Calculated properties

| compound | symmetry | theory | formation energy [eV/atom] |
|---|---|---|---|
| Am6Mg7H26 | #12 | r²SCAN | -0.40 |
| BaRh3Si2 | #191 | r²SCAN | -0.86 |
| ordered AgIn0.25Ga0.75 | #44 | r²SCAN | 0.09 |
| RbTlNiBr4 | P21/m | r2SCAN+U+rVV10 | -1.08 |
| RbPu2F8 | #12 | r2SCAN+U | -3.91 |
| BaThI6 | #9 | r2SCAN+rVV10 | -1.61 |
| BaLuCuSe3 | #63 | r2SCAN+rVV10 | -1.81 |
| RbDyS2 | #166 | r2SCAN+rVV10 | -2.18 |
| NH4PbI3 | Pnma | r2SCAN+rVV10 | -0.57 |
| BaRhIrGa2 | #119 | r²SCAN | -0.65 |
| Tl2Zn3TcF12 | R-3m | r²SCAN | -2.42 |
| Cr5P3 | #140 | r²SCAN | -0.34 |
| Y6CoIn2 | #44 | r²SCAN | -0.35 |
| NaZnCrCl6 | #163 | r2SCAN+U | -1.54 |
| BaSrMnO4 | I4mm | r2SCAN+U | -2.67 |
| Sr3RhP2 | Pnma | r2SCAN+rVV10 | -1.04 |
| CaMg5(CO3)(PO4)3(OH) | #2 | r2SCAN+rVV10 | -2.75 |
| HfZr2NbO | #123 | r²SCAN | -1.11 |
| NaCa2AsO | #123 | r²SCAN | -1.87 |
| CaPdP2O7 | #74 | r²SCAN | -2.35 |
| La2Ni4SbP3 | #115 | r²SCAN | -0.90 |
| hureaulite (Mn5(HPO4)2(PO4)2·4H2O) | - | r2SCAN+U | -1.94 |
| Cm(CO3)2 | #9 | r²SCAN | -1.95 |
| Sc4Pt2Al | #166 | r²SCAN | -0.94 |